Relaxed structures from a DFT study of W on Si's site at the Si core of the basal 90° Shockley partial in SiC (P63mc)

They can include metastable forms and reference structures, such as a clean host or a free molecule. Learned potentials proposed many of the starting structures, and made any amorphous part.

The defect in the dipole's cell (C448Si447W, charge -2), relaxed in r2SCAN:
896
Lattice="19.5527 -20.1928 -1.5565 17.7566 20.1928 1.5522 0 0 12.3107" pbc="T T T"
Si 8.975 -2.386 -0.185
C 8.891 -5.502 -0.064
C 17.575 -17.965 -0.016
Si 19.362 -17.344 -0.01
C 19.453 -15.449 -0.011
Si 15.933 -14.798 -0.013
Si 21.24 -14.825 -0.012
C 15.97 -12.904 -0.012
C 21.284 -12.922 -0.013
Si 14.204 -12.277 -0.015
Si 19.511 -12.289 -0.012
Si 24.853 -12.312 -0.019
C 14.206 -10.4 -0.014
C 19.522 -10.395 -0.012
C 24.866 -10.403 -0.013
Si 12.43 -9.79 -0.016
Si 17.744 -9.765 -0.012
Si 23.084 -9.757 -0.011
Si 28.434 -9.766 -0.014
C 12.414 -7.914 -0.02
C 17.723 -7.871 -0.01
C 23.076 -7.849 -0.008
C 28.445 -7.844 -0.005
Si 8.885 -7.352 -0.036
Si 14.174 -7.282 -0.013
Si 19.494 -7.238 -0.009
Si 24.86 -7.202 -0.007
Si 30.239 -7.216 -0.009
C 14.133 -5.404 -0.009
C 19.44 -5.349 -0.007
C 24.831 -5.3 -0.002
C 30.27 -5.314 -0.007
Si 10.646 -4.886 -0.019
Si 5.408 -4.811 -0.021
Si 15.878 -4.747 -0.006
Si 21.208 -4.701 -0.008
Si 32.082 -4.692 -0.006
Si 26.625 -4.637 0.039
C 10.654 -3.055 -0.009
C 5.491 -2.924 -0.019
C 15.777 -2.856 0.002
C 21.09 -2.809 -0.01
C 32.169 -2.79 -0.01
Si 13.992 -2.253 0.004
Si 3.789 -2.237 0.011
Si 19.274 -2.195 -0.003
Si 24.68 -2.089 0.001
Si 30.377 -2.109 -0.024
C 13.786 -0.366 0.029
C 19.052 -0.311 0
C 36.005 -0.303 -0.007
C 26.579 -2.734 0.106
C 4.054 -0.345 0.071
Si 5.93 0.243 0.122
Si 11.993 0.228 0.072
Si 27.176 0.51 0.423
Si 9.407 0.204 1.202
C 8.072 -3.026 1.362
Si 25.069 0.542 1.414
C 8.968 2.094 1.413
C 20.231 -17.98 1.531
Si 22.036 -17.363 1.535
C 22.119 -15.467 1.528
C 16.805 -15.431 1.525
Si 23.918 -14.852 1.522
Si 18.58 -14.81 1.526
C 13.326 -12.88 1.526
C 18.624 -12.912 1.526
C 23.954 -12.942 1.522
Si 16.855 -12.282 1.525
Si 22.178 -12.296 1.525
C 11.551 -10.406 1.524
C 16.862 -10.396 1.526
C 22.192 -10.396 1.527
C 27.54 -10.416 1.524
Si 9.775 -9.805 1.521
Si 15.085 -9.776 1.525
Si 20.41 -9.761 1.528
Si 25.761 -9.757 1.526
C 9.767 -7.938 1.51
C 15.066 -7.891 1.525
C 20.394 -7.861 1.53
C 25.764 -7.839 1.531
Si 11.532 -7.324 1.525
Si 16.827 -7.255 1.528
Si 22.171 -7.222 1.53
Si 27.554 -7.196 1.539
C 6.257 -5.453 1.515
C 11.511 -5.461 1.529
C 16.776 -5.369 1.532
C 22.123 -5.329 1.532
Si 8.03 -4.876 1.457
Si 13.245 -4.786 1.53
Si 18.532 -4.723 1.533
Si 23.9 -4.667 1.529
Si 29.389 -4.663 1.538
C 2.888 -2.869 1.541
C 13.17 -2.895 1.542
C 18.416 -2.831 1.536
C 23.783 -2.774 1.525
C 29.46 -2.771 1.542
Si 6.373 -2.357 1.526
Si 11.398 -2.311 1.526
Si 16.616 -2.215 1.543
Si 21.95 -2.168 1.531
Si 33.113 -2.171 1.529
C 1.344 -0.316 1.55
C 21.687 -0.289 1.528
C 33.35 -0.28 1.497
Si 19.898 0.329 1.54
Si 35.148 0.336 1.522
Si 29.925 0.384 1.524
C 19.72 2.223 1.544
Si 5.179 2.796 1.544
Si 10.753 2.756 1.516
Si 16.155 2.821 1.547
Si 21.467 2.866 1.539
Si 31.845 2.888 1.537
C 5.248 4.695 1.535
C 10.688 4.657 1.531
C 16.068 4.712 1.543
C 21.393 4.755 1.545
C 31.918 4.78 1.541
Si 7.055 5.306 1.509
Si 12.47 5.314 1.54
Si 17.84 5.355 1.543
Si 23.147 5.41 1.549
Si 28.423 5.455 1.541
C 7.078 7.226 1.527
C 12.445 7.223 1.542
C 17.798 7.252 1.543
C 23.115 7.292 1.546
C 28.425 7.326 1.539
Si 10.655 7.851 1.539
Si 16.014 7.87 1.544
Si 21.342 7.89 1.544
Si 26.652 7.917 1.544
C 10.66 9.765 1.544
C 16.008 9.764 1.545
C 21.328 9.77 1.542
C 26.645 9.782 1.536
Si 14.23 10.401 1.545
Si 19.558 10.398 1.544
Si 24.869 10.385 1.539
C 14.253 12.305 1.549
C 19.572 12.289 1.545
C 24.867 12.255 1.534
Si 16.039 12.931 1.548
Si 21.347 12.901 1.542
C 21.389 14.783 1.543
C 27.564 -5.288 1.554
Si 27.666 -2.102 1.608
C 11.156 -0.421 1.593
C 16.393 -0.33 1.561
Si 3.148 0.303 1.567
Si 14.574 0.285 1.584
C 3.352 2.194 1.55
C 14.382 2.178 1.551
C 30.075 2.286 1.553
C 24.897 2.399 1.55
Si 26.655 2.986 1.589
C 26.661 4.851 1.569
C 16.096 14.824 1.551
Si 17.889 15.452 1.55
C 18.003 17.347 1.556
Si 16.25 17.996 1.552
C 6.745 -0.522 1.759
C 28.167 -0.253 1.778
C 8.278 -0.527 2.472
Si 8.809 -2.357 2.906
Si 8.884 -7.339 3.044
C 8.88 -5.477 3.019
Si 10.62 -4.831 3.049
Si 24.68 -2.113 3.04
C 24.376 -0.234 3.002
C 30.815 -0.247 3.028
Si 22.547 0.359 3.048
Si 7.94 2.718 2.972
C 7.954 4.639 3.026
C 17.577 -17.963 3.063
Si 19.362 -17.341 3.067
C 19.453 -15.447 3.066
Si 15.947 -14.783 3.066
Si 21.238 -14.824 3.065
C 15.978 -12.894 3.066
C 21.283 -12.921 3.064
Si 14.208 -12.277 3.066
Si 19.511 -12.288 3.065
Si 24.854 -12.313 3.059
C 14.209 -10.401 3.065
C 19.522 -10.395 3.066
C 24.867 -10.403 3.065
Si 12.433 -9.794 3.062
Si 17.743 -9.765 3.066
Si 23.085 -9.756 3.066
Si 28.435 -9.765 3.066
C 12.42 -7.923 3.058
C 17.722 -7.872 3.067
C 23.078 -7.847 3.069
C 28.446 -7.843 3.077
Si 14.176 -7.283 3.062
Si 19.492 -7.239 3.069
Si 24.861 -7.199 3.069
Si 30.237 -7.208 3.08
C 14.136 -5.404 3.064
C 19.438 -5.35 3.072
C 24.833 -5.292 3.069
C 30.266 -5.295 3.091
Si 5.409 -4.816 3.065
Si 15.878 -4.745 3.071
Si 21.205 -4.704 3.071
Si 32.088 -4.695 3.078
Si 26.625 -4.623 3.075
C 5.496 -2.939 3.073
C 10.576 -2.935 3.056
C 15.773 -2.852 3.08
C 21.084 -2.812 3.072
C 32.184 -2.803 3.083
C 26.569 -2.696 3.077
Si 3.783 -2.247 3.081
Si 13.983 -2.247 3.087
Si 19.271 -2.196 3.076
Si 30.409 -2.107 3.077
C 13.7 -0.365 3.141
C 3.971 -0.349 3.11
C 19.048 -0.312 3.077
C 36.001 -0.301 3.073
Si 5.764 0.24 3.146
Si 0.499 0.322 3.092
Si 17.252 0.312 3.088
Si 32.557 0.36 3.055
C 6.067 2.13 3.067
C 11.662 2.119 3.087
C 17.069 2.205 3.084
C 22.346 2.25 3.082
C 32.707 2.256 3.073
C 27.522 2.379 3.139
Si 13.454 2.781 3.091
Si 18.826 2.843 3.08
Si 24.064 2.936 3.096
Si 34.478 2.869 3.074
Si 29.273 2.995 3.085
C 13.377 4.679 3.082
C 18.739 4.732 3.082
C 24.025 4.811 3.099
C 29.297 4.854 3.078
Si 9.758 5.277 3.066
Si 15.159 5.334 3.083
Si 20.501 5.375 3.082
Si 25.781 5.449 3.098
Si 31.066 5.434 3.079
C 9.759 7.203 3.076
C 15.123 7.237 3.083
C 20.461 7.266 3.082
C 25.767 7.319 3.085
Si 7.978 7.86 3.07
Si 13.335 7.858 3.083
Si 18.684 7.879 3.082
Si 23.993 7.907 3.083
Si 29.309 7.918 3.078
C 13.334 9.762 3.085
C 18.672 9.767 3.082
C 23.983 9.776 3.079
Si 11.555 10.414 3.085
Si 16.899 10.4 3.084
Si 22.212 10.393 3.08
C 11.573 12.332 3.092
C 16.919 12.298 3.086
C 22.217 12.274 3.08
Si 13.367 12.95 3.088
Si 18.699 12.92 3.085
Si 23.991 12.87 3.073
C 13.415 14.847 3.09
C 18.754 14.809 3.087
Si 20.538 15.429 3.085
Si 15.22 15.469 3.09
C 15.329 17.366 3.092
Si 18.909 17.981 3.095
Si 11.823 0.219 3.188
Si 27.876 0.565 3.454
Si 8.339 0.213 4.294
C 8.058 -3.005 4.496
Si 29.972 0.54 4.499
C 8.795 2.08 4.503
C 20.228 -17.978 4.607
Si 22.032 -17.36 4.611
C 22.118 -15.465 4.603
C 16.807 -15.431 4.604
Si 23.917 -14.851 4.597
Si 18.581 -14.809 4.606
C 13.325 -12.883 4.605
C 18.625 -12.911 4.605
C 23.953 -12.941 4.597
Si 16.857 -12.28 4.605
Si 22.178 -12.296 4.602
C 11.551 -10.405 4.601
C 16.862 -10.394 4.605
C 22.191 -10.396 4.605
C 27.539 -10.416 4.601
Si 9.775 -9.807 4.597
Si 15.086 -9.773 4.603
Si 20.41 -9.76 4.606
Si 25.761 -9.755 4.604
C 9.767 -7.941 4.583
C 15.065 -7.887 4.603
C 20.395 -7.86 4.607
C 25.762 -7.835 4.608
Si 11.531 -7.322 4.588
Si 16.827 -7.254 4.606
Si 22.173 -7.221 4.608
Si 27.548 -7.182 4.613
C 6.258 -5.459 4.597
C 11.509 -5.456 4.582
C 16.775 -5.369 4.61
C 22.127 -5.325 4.61
C 27.539 -5.256 4.624
Si 8.022 -4.867 4.556
Si 13.251 -4.797 4.604
Si 18.532 -4.723 4.611
Si 23.908 -4.666 4.608
Si 29.34 -4.601 4.616
C 2.891 -2.864 4.622
C 13.184 -2.917 4.614
C 18.416 -2.831 4.616
C 23.809 -2.765 4.601
C 29.336 -2.626 4.615
Si 11.417 -2.364 4.627
Si 6.376 -2.298 4.609
Si 16.617 -2.216 4.619
Si 21.957 -2.169 4.606
Si 33.126 -2.17 4.613
C 1.357 -0.316 4.642
C 16.407 -0.33 4.626
C 21.696 -0.289 4.59
C 33.371 -0.281 4.606
Si 14.599 0.286 4.642
Si 19.898 0.329 4.608
Si 35.156 0.338 4.616
Si 25.096 0.393 4.587
C 3.366 2.188 4.635
C 14.398 2.18 4.625
C 19.717 2.222 4.619
C 24.949 2.295 4.625
C 30.14 2.397 4.613
Si 10.683 2.683 4.599
Si 5.199 2.781 4.628
Si 16.163 2.824 4.623
Si 21.462 2.866 4.618
Si 31.888 2.935 4.617
C 10.655 4.617 4.611
C 5.255 4.685 4.616
C 16.072 4.714 4.621
C 21.39 4.755 4.621
C 26.657 4.846 4.638
C 31.94 4.813 4.616
Si 7.062 5.292 4.588
Si 12.453 5.294 4.617
Si 17.842 5.357 4.621
Si 23.14 5.42 4.625
Si 28.423 5.45 4.627
C 7.08 7.218 4.605
C 12.437 7.212 4.619
C 17.799 7.253 4.621
C 23.112 7.298 4.622
C 28.425 7.323 4.619
Si 10.653 7.851 4.616
Si 16.015 7.87 4.621
Si 21.339 7.893 4.621
Si 26.651 7.919 4.62
C 10.659 9.765 4.621
C 16.008 9.765 4.622
C 21.327 9.772 4.62
C 26.645 9.782 4.613
Si 14.231 10.404 4.623
Si 19.557 10.399 4.621
Si 24.87 10.388 4.616
C 14.254 12.308 4.626
C 19.571 12.289 4.623
C 24.868 12.26 4.611
Si 16.04 12.932 4.625
Si 21.346 12.9 4.62
C 16.097 14.825 4.627
C 21.389 14.781 4.622
Si 17.89 15.453 4.627
C 18.005 17.35 4.633
Si 16.25 17.997 4.631
Si 27.367 -2.062 4.667
C 6.593 -0.402 4.688
Si 3.175 0.298 4.667
Si 26.664 2.982 4.659
C 11.026 -0.534 4.837
C 26.844 -0.233 4.751
C 9.483 -0.554 5.513
Si 8.975 -2.386 5.971
C 17.576 -17.964 6.143
Si 19.362 -17.343 6.147
C 19.454 -15.449 6.144
Si 15.938 -14.792 6.143
Si 21.24 -14.825 6.144
C 15.976 -12.899 6.142
C 21.284 -12.922 6.142
Si 14.208 -12.273 6.142
Si 19.512 -12.288 6.144
Si 24.852 -12.311 6.136
C 14.207 -10.396 6.14
C 19.522 -10.395 6.144
C 24.866 -10.402 6.142
Si 12.431 -9.789 6.14
Si 17.744 -9.764 6.144
Si 23.084 -9.756 6.144
Si 28.434 -9.764 6.141
C 12.414 -7.913 6.135
C 17.723 -7.871 6.145
C 23.076 -7.849 6.147
C 28.445 -7.839 6.148
Si 8.885 -7.352 6.12
Si 14.174 -7.282 6.143
Si 19.493 -7.238 6.147
Si 24.859 -7.201 6.148
Si 30.237 -7.208 6.14
C 8.891 -5.502 6.092
C 14.133 -5.403 6.147
C 19.44 -5.349 6.149
C 30.265 -5.298 6.136
Si 10.646 -4.887 6.136
Si 5.408 -4.811 6.134
Si 15.879 -4.747 6.15
Si 21.208 -4.702 6.15
Si 32.081 -4.686 6.147
C 10.654 -3.055 6.147
C 5.49 -2.924 6.137
C 32.166 -2.785 6.14
Si 30.374 -2.086 6.144
C 24.255 -0.254 6.121
C 30.679 -0.201 6.092
Si 22.504 0.354 6.142
Si 32.497 0.374 6.127
C 11.689 2.12 6.143
C 32.708 2.261 6.15
Si 7.951 2.721 6.091
C 7.957 4.642 6.126
Si 9.759 5.28 6.145
Si 7.978 7.86 6.148
C 24.828 -5.297 6.153
Si 26.618 -4.631 6.179
C 15.777 -2.856 6.158
C 21.092 -2.808 6.15
C 26.552 -2.717 6.225
Si 13.993 -2.254 6.16
Si 3.788 -2.237 6.167
Si 19.274 -2.195 6.154
Si 24.651 -2.115 6.171
C 13.786 -0.366 6.184
C 4.053 -0.345 6.227
C 19.057 -0.311 6.158
C 36.007 -0.302 6.154
Si 11.993 0.228 6.227
Si 0.492 0.323 6.17
Si 17.246 0.311 6.169
C 6.098 2.139 6.184
C 17.067 2.204 6.164
C 22.341 2.25 6.152
C 27.506 2.372 6.204
Si 13.467 2.793 6.154
Si 18.827 2.841 6.161
Si 24.064 2.936 6.153
Si 34.478 2.867 6.156
Si 29.27 2.956 6.168
C 13.382 4.686 6.157
C 18.74 4.731 6.161
C 24.025 4.811 6.154
C 29.291 4.833 6.162
Si 15.162 5.338 6.158
Si 20.503 5.374 6.161
Si 31.062 5.425 6.16
Si 25.781 5.459 6.168
C 9.759 7.206 6.153
C 15.124 7.239 6.159
C 20.462 7.265 6.16
C 25.766 7.326 6.159
Si 13.335 7.858 6.157
Si 18.684 7.879 6.161
Si 23.993 7.909 6.16
Si 29.311 7.92 6.158
C 13.335 9.761 6.16
C 18.672 9.767 6.161
C 23.982 9.778 6.156
Si 11.556 10.411 6.16
Si 16.899 10.4 6.162
Si 22.211 10.394 6.158
C 11.578 12.325 6.166
C 16.919 12.298 6.164
C 22.217 12.274 6.158
Si 13.37 12.949 6.166
Si 18.699 12.921 6.163
Si 23.992 12.867 6.153
C 13.42 14.845 6.17
C 18.754 14.811 6.165
Si 20.538 15.432 6.164
Si 15.224 15.468 6.168
C 15.337 17.364 6.17
Si 18.91 17.982 6.176
Si 5.93 0.243 6.278
Si 27.174 0.542 6.447
Si 9.406 0.204 7.357
C 8.072 -3.026 7.518
Si 8.03 -4.876 7.612
C 28.218 -0.348 7.604
Si 25.107 0.546 7.603
C 8.967 2.094 7.568
C 20.229 -17.98 7.689
Si 22.034 -17.363 7.692
C 22.118 -15.467 7.684
C 16.805 -15.431 7.681
Si 23.917 -14.852 7.677
Si 18.579 -14.81 7.682
C 13.334 -12.872 7.681
C 18.625 -12.912 7.682
C 23.953 -12.941 7.677
Si 16.856 -12.281 7.681
Si 22.178 -12.296 7.681
C 11.552 -10.406 7.68
C 16.862 -10.395 7.682
C 22.192 -10.396 7.683
C 27.54 -10.415 7.679
Si 9.775 -9.807 7.677
Si 15.085 -9.776 7.681
Si 20.41 -9.761 7.684
Si 25.761 -9.756 7.682
C 9.766 -7.939 7.665
C 15.066 -7.89 7.681
C 20.394 -7.861 7.686
C 25.764 -7.838 7.686
Si 11.532 -7.325 7.68
Si 16.827 -7.255 7.684
Si 22.172 -7.223 7.686
Si 27.552 -7.191 7.692
C 6.257 -5.454 7.671
C 11.511 -5.462 7.684
C 16.776 -5.369 7.688
C 22.125 -5.33 7.689
C 27.561 -5.279 7.701
Si 13.245 -4.786 7.685
Si 18.532 -4.723 7.689
Si 23.903 -4.671 7.693
Si 29.394 -4.668 7.695
C 2.888 -2.869 7.697
C 13.169 -2.895 7.698
C 18.417 -2.831 7.693
C 23.789 -2.781 7.697
C 29.465 -2.789 7.695
Si 6.372 -2.357 7.682
Si 11.398 -2.311 7.682
Si 16.616 -2.215 7.699
Si 21.955 -2.169 7.696
Si 33.107 -2.17 7.688
Si 27.667 -2.12 7.704
C 11.156 -0.421 7.748
C 1.343 -0.316 7.708
C 16.393 -0.33 7.716
C 21.697 -0.288 7.693
C 33.349 -0.279 7.669
Si 3.148 0.303 7.724
Si 14.574 0.284 7.74
Si 19.902 0.33 7.7
Si 35.146 0.337 7.686
Si 29.902 0.416 7.71
C 3.351 2.194 7.706
C 14.382 2.177 7.707
C 19.723 2.223 7.699
C 30.099 2.311 7.685
C 24.901 2.396 7.701
Si 5.178 2.796 7.7
Si 10.753 2.756 7.671
Si 16.156 2.821 7.703
Si 21.472 2.865 7.698
Si 31.854 2.902 7.688
Si 26.647 3.028 7.734
C 5.248 4.696 7.691
C 10.688 4.657 7.687
C 16.068 4.712 7.699
C 21.396 4.754 7.7
C 31.929 4.792 7.695
C 26.659 4.882 7.706
Si 7.055 5.306 7.664
Si 12.47 5.314 7.696
Si 17.84 5.355 7.699
Si 23.151 5.408 7.704
Si 28.433 5.458 7.706
C 7.077 7.226 7.683
C 12.444 7.223 7.697
C 17.798 7.252 7.699
C 23.118 7.29 7.7
C 28.429 7.331 7.695
Si 10.655 7.851 7.694
Si 16.014 7.87 7.699
Si 21.343 7.889 7.699
Si 26.653 7.916 7.7
C 10.659 9.766 7.698
C 16.008 9.764 7.7
C 21.328 9.769 7.697
C 26.645 9.782 7.691
Si 14.23 10.401 7.7
Si 19.559 10.398 7.699
Si 24.869 10.385 7.694
C 14.253 12.306 7.704
C 19.572 12.289 7.701
C 24.867 12.255 7.69
Si 16.04 12.931 7.703
Si 21.347 12.901 7.698
C 16.097 14.824 7.706
C 21.389 14.783 7.699
Si 17.89 15.452 7.706
C 18.004 17.347 7.712
Si 16.251 17.997 7.71
C 6.745 -0.522 7.914
C 8.278 -0.527 8.627
Si 8.809 -2.357 9.061
Si 7.94 2.718 9.127
C 17.568 -17.965 9.22
Si 19.356 -17.343 9.223
C 19.45 -15.449 9.222
Si 15.941 -14.786 9.22
Si 21.237 -14.824 9.221
C 15.979 -12.896 9.221
C 21.282 -12.922 9.22
Si 14.209 -12.277 9.221
Si 19.51 -12.289 9.221
Si 24.854 -12.313 9.214
C 14.209 -10.4 9.222
C 19.521 -10.395 9.222
C 24.868 -10.403 9.22
Si 12.434 -9.795 9.218
Si 17.743 -9.766 9.222
Si 23.086 -9.755 9.222
Si 28.434 -9.764 9.221
C 12.42 -7.923 9.214
C 17.723 -7.872 9.223
C 23.08 -7.845 9.225
C 28.445 -7.843 9.23
Si 8.884 -7.34 9.2
Si 14.176 -7.283 9.218
Si 19.493 -7.239 9.225
Si 24.865 -7.196 9.226
Si 30.238 -7.216 9.233
C 8.88 -5.478 9.175
C 14.136 -5.405 9.22
C 19.439 -5.35 9.228
C 24.842 -5.288 9.228
C 30.27 -5.315 9.243
Si 5.409 -4.817 9.22
Si 10.62 -4.831 9.204
Si 15.878 -4.745 9.227
Si 21.208 -4.703 9.229
Si 32.086 -4.698 9.232
Si 26.641 -4.616 9.235
C 5.496 -2.939 9.228
C 10.576 -2.935 9.212
C 15.773 -2.852 9.235
C 21.088 -2.813 9.231
C 32.178 -2.808 9.234
C 26.605 -2.68 9.235
Si 3.783 -2.247 9.236
Si 13.983 -2.247 9.242
Si 19.274 -2.196 9.233
Si 24.707 -2.106 9.214
Si 30.392 -2.112 9.241
C 19.049 -0.312 9.232
C 30.773 -0.26 9.195
C 35.997 -0.301 9.233
C 24.394 -0.242 9.169
Si 0.495 0.321 9.25
Si 17.253 0.312 9.243
Si 22.566 0.359 9.22
Si 32.517 0.364 9.217
C 6.067 2.13 9.223
C 11.662 2.119 9.242
C 17.07 2.205 9.239
C 22.349 2.25 9.237
C 32.699 2.259 9.228
Si 13.454 2.781 9.246
Si 18.828 2.844 9.236
Si 34.47 2.869 9.231
Si 29.271 2.962 9.234
C 7.954 4.639 9.182
C 13.377 4.68 9.237
C 18.741 4.732 9.237
C 29.317 4.858 9.232
Si 9.758 5.277 9.221
Si 15.159 5.334 9.239
Si 20.504 5.375 9.238
Si 31.07 5.439 9.234
C 9.758 7.204 9.231
C 15.123 7.237 9.238
C 20.463 7.266 9.237
C 25.77 7.319 9.243
Si 7.978 7.861 9.225
Si 13.335 7.859 9.238
Si 18.685 7.879 9.237
Si 23.997 7.905 9.239
Si 29.315 7.917 9.235
C 13.334 9.763 9.24
C 18.672 9.767 9.238
C 23.984 9.775 9.234
Si 11.555 10.415 9.237
Si 16.899 10.4 9.239
Si 22.213 10.392 9.236
C 11.572 12.333 9.241
C 16.919 12.298 9.241
C 22.217 12.274 9.236
Si 18.699 12.92 9.24
Si 23.991 12.87 9.229
Si 13.366 12.951 9.241
C 13.413 14.847 9.242
C 18.753 14.809 9.243
Si 20.537 15.429 9.241
Si 15.218 15.47 9.244
C 15.326 17.366 9.245
C 13.7 -0.366 9.296
C 3.972 -0.349 9.266
Si 5.764 0.24 9.302
Si 11.823 0.219 9.343
C 27.518 2.501 9.256
Si 24.072 2.936 9.261
C 24.03 4.812 9.251
Si 25.787 5.446 9.257
Si 18.908 17.981 9.251
W 27.646 0.473 9.416
Si 8.339 0.213 10.449
Si 29.776 0.527 10.598
C 9.767 -7.942 10.738
Si 11.531 -7.322 10.744
C 11.509 -5.456 10.737
Si 8.022 -4.867 10.711
C 8.058 -3.005 10.651
C 21.691 -0.289 10.745
Si 25.214 0.412 10.718
C 8.795 2.08 10.658
Si 7.062 5.292 10.744
C 20.227 -17.978 10.761
Si 22.032 -17.36 10.765
C 22.117 -15.465 10.759
C 16.801 -15.435 10.76
Si 23.916 -14.851 10.752
Si 18.577 -14.812 10.761
C 13.323 -12.889 10.76
C 18.623 -12.913 10.761
C 23.953 -12.941 10.753
Si 16.855 -12.283 10.761
Si 22.178 -12.296 10.757
C 11.551 -10.407 10.757
C 16.861 -10.396 10.762
C 22.192 -10.396 10.76
C 27.54 -10.417 10.756
Si 9.775 -9.808 10.751
Si 15.085 -9.774 10.759
Si 20.411 -9.76 10.761
Si 25.762 -9.756 10.759
C 15.065 -7.888 10.759
C 20.396 -7.859 10.763
C 25.764 -7.838 10.765
Si 16.827 -7.254 10.762
Si 22.175 -7.22 10.764
Si 27.549 -7.184 10.77
C 6.258 -5.46 10.752
C 16.775 -5.369 10.765
C 22.132 -5.324 10.766
C 27.546 -5.263 10.785
Si 13.251 -4.797 10.759
Si 18.532 -4.723 10.766
Si 23.915 -4.662 10.767
Si 29.358 -4.63 10.776
C 2.89 -2.864 10.777
C 13.184 -2.917 10.769
C 18.415 -2.832 10.77
C 23.821 -2.765 10.76
C 29.371 -2.7 10.781
Si 11.417 -2.364 10.782
Si 6.376 -2.298 10.764
Si 16.617 -2.216 10.774
Si 21.967 -2.165 10.762
Si 33.116 -2.173 10.764
C 6.594 -0.403 10.843
C 1.358 -0.317 10.797
C 16.406 -0.33 10.781
C 33.346 -0.282 10.761
Si 3.175 0.298 10.822
Si 14.599 0.286 10.797
Si 19.899 0.33 10.764
Si 35.14 0.337 10.772
C 3.366 2.188 10.79
C 14.398 2.18 10.779
C 19.718 2.223 10.774
C 24.93 2.311 10.792
C 30.124 2.379 10.775
Si 10.683 2.683 10.755
Si 5.199 2.781 10.783
Si 16.163 2.824 10.777
Si 21.466 2.867 10.773
Si 31.864 2.926 10.769
Si 26.653 2.97 10.805
C 10.655 4.617 10.766
C 5.255 4.685 10.771
C 16.072 4.714 10.776
C 21.393 4.756 10.776
C 26.663 4.846 10.803
C 31.938 4.808 10.772
Si 12.453 5.294 10.773
Si 17.843 5.357 10.776
Si 23.145 5.419 10.781
Si 28.432 5.44 10.774
C 7.08 7.218 10.76
C 12.437 7.212 10.774
C 17.8 7.253 10.776
C 23.114 7.297 10.778
C 28.429 7.319 10.775
Si 10.653 7.852 10.771
Si 16.016 7.87 10.776
Si 21.341 7.892 10.776
Si 26.655 7.913 10.778
C 10.659 9.766 10.775
C 16.008 9.765 10.777
C 21.327 9.771 10.775
C 26.645 9.779 10.769
Si 14.23 10.404 10.778
Si 19.558 10.398 10.777
Si 24.871 10.386 10.771
C 14.252 12.308 10.78
C 19.571 12.289 10.778
C 24.868 12.258 10.767
Si 16.039 12.932 10.78
Si 21.346 12.9 10.776
C 16.095 14.825 10.782
C 21.389 14.781 10.777
Si 17.889 15.453 10.783
C 18.002 17.35 10.788
Si 16.247 17.997 10.786
Si 27.45 -2.096 10.86
C 11.026 -0.534 10.992
C 26.903 -0.346 11.127
C 9.484 -0.554 11.669
C 24.251 -0.233 12.249
C 30.614 -0.221 12.229
Si 7.951 2.721 12.246
Si 0.491 0.323 12.322
Si 17.245 0.311 12.323
Si 22.509 0.358 12.286
Si 32.456 0.365 12.271
C 6.098 2.139 12.339
C 11.689 2.12 12.298
C 17.066 2.204 12.319
C 22.335 2.254 12.31
C 32.688 2.253 12.306
Si 13.467 2.793 12.309
Si 18.827 2.841 12.315
Si 24.057 2.943 12.306
Si 29.255 2.934 12.315
Si 34.465 2.862 12.31
C 7.957 4.642 12.281
C 13.383 4.686 12.312
C 18.74 4.731 12.315
C 24.024 4.818 12.317
C 29.287 4.819 12.321
Si 9.759 5.28 12.301
Si 15.162 5.337 12.313
Si 20.503 5.374 12.315
Si 25.785 5.446 12.331
Si 31.056 5.417 12.309
C 9.759 7.206 12.308
C 15.125 7.238 12.314
C 20.462 7.266 12.315
C 25.769 7.318 12.32
Si 7.978 7.86 12.303
Si 13.336 7.857 12.312
Si 18.684 7.879 12.316
Si 23.995 7.905 12.317
Si 29.31 7.917 12.31
C 13.336 9.76 12.315
C 18.672 9.767 12.316
C 23.984 9.775 12.311
Si 11.557 10.409 12.316
Si 16.899 10.4 12.317
Si 22.212 10.392 12.313
C 11.578 12.32 12.322
C 16.919 12.298 12.319
C 22.217 12.273 12.313
Si 13.368 12.947 12.322
Si 18.699 12.921 12.318
Si 23.992 12.867 12.307
C 13.419 14.842 12.326
C 18.753 14.811 12.32
Si 20.538 15.432 12.319
Si 15.221 15.468 12.323
C 15.332 17.365 12.326
Si 18.91 17.981 12.33
C 27.495 2.342 12.374
